Simulation summary

AlH(a) → Al(a) + H(a) dissociation step on the Pt(111) facet by optB88-vdW//rev-vdW-DF2 (remark: this method puts whole depositions too far uphill) → ΔE_rxn (species adsorbed separately) 0.08 eV
alpha-cristobalite SiO₂ (101) surface carrying 4.9 × 10¹⁴ single silanols/cm², band of the bend of CH bonded to two C and Ru (the 7th highest in wavenumber of 8 such; one mode per cell) at the reacting site after the step Ru(chd)(CO)3 → Ru(chd)(CO)2* + CO (chd = 1,3-cyclohexadiene), 1.6 nm² cell by rev-vdW-DF2 (remark: not checked against measurements; the product may have lower forms) → surface-normal component of the infrared intensity per cell 0.2 km/mol
freestanding (101)-oriented tetragonal Hf₀.₅Zr₀.₅O₂ (P42/nmc) thin film with a thickness of 6 cation layers, indexed on a 3.6 × 3.6 × 5.2 Å cell, Hf and Zr in alternate planes, with 2 H2O taken up on each face, doped with 2 La for Hf and 1 O vacancy per 45 Å² cell, dopants in the outermost cation layer at the face with the higher vacuum level before doping by LDA on r2SCAN+rVV10 geometries (remark: the same calculation in r2SCAN+rVV10 missed its lab check; includes a lasting rearrangement of the host; the doped film is only metastable with the dopants in the middle) → dopant segregation energy (mid-film reference, negative when segregation is favored) -0.654 eV per La
sublimation 1/2 Ga2(C6H15OSi)4H2(s) → GaC12H31O2Si2(g) (C6H15OSi has SMILES CC(C)(C)[Si](C)(C)[O-]), molecular crystal, space group Pbcn, 4 formula units per primitive cell, hypothetical packing copied from the Al analogue by r2SCAN+rVV10//rev-vdW-DF2 (remark: the same calculation in rev-vdW-DF2 missed its lab check on differences between like compounds) → E_sub (no ZPE or thermal corrections) 192.6 kJ mol⁻¹, Δ_subH at 298 K (approximated by static Δ_subE − 2RT) 187.7 kJ mol⁻¹
HCOOH* → HCO* + OH* over Ru(101̄5) precovered with 1,3-cyclohexadiene at 1.2 nm⁻², 1.69 nm² cell, chd: 1,3-cyclohexadiene by rev-vdW-DF2 (remark: this method missed its lab check on clean surfaces' barriers; the clean surface's cell may differ in width) → change in transition-state energy from the clean surface, with both energies relative to the gas 0.18 eV
rhombohedral lanthanum aluminate (R3̄c, No. 167), Rh at the La position by G₀W₀@r2SCAN + r2SCAN relaxation energies (remark: less sure for a partly filled d or f shell; r2SCAN misplaces the host's 4f levels; the host's gap may be too narrow; not converged with the cell's size; not checked against measurements) → E(-/0) - E_VBM 2.69 eV
GaP (gallium phosphide), Tc at the Ga position, charge -1, spin 1/2, about C3v symmetry, nucleus: Ga with 4 P at 2.37 Å, 3.81 Å from the atom with the most spin, mean of 6 alike by PBEsol on HSE06 geometries (remark: the isotropic part lacks core polarization) → ⁶⁹Ga isotropic hyperfine coupling 25.7 MHz, ⁶⁹Ga anisotropic hyperfine parameter b (A∥ = a + 2b) 0.91 MHz
cubic boron nitride, C at the N position paired with a N vacancy, charge +1, spin 1/2, about Cs symmetry, nucleus: B with 4 N at 1.55 to 1.60 Å, 2.41 Å from the atom with the most spin, mean of 2 alike by DD-PBE0 on HSE06 geometries → isotropic hyperfine parameter a for ¹¹B 5.41 MHz, ¹¹B anisotropic hyperfine constant b (A∥ = a + 2b) 0.85 MHz, ¹¹B nuclear quadrupole coupling eQV_zz/h 0.63 MHz, net spin within the atom's Voronoi cell 0.007 electrons